## (S6)(As4O6) (R-3m)
derived from the Bethe-Salpeter equation (on r2SCAN's bands) and from G0W0 with the Bethe-Salpeter equation (from r2SCAN) results
ratio of the singlet-triplet splitting to the singlet's energy: 11 %

## (As2)(S6)2(As4O6)2 (R-3m)
derived from the Bethe-Salpeter equation (on r2SCAN's bands) and from G0W0 with the Bethe-Salpeter equation (from r2SCAN) results
ratio of the singlet-triplet splitting to the singlet's energy: 39 %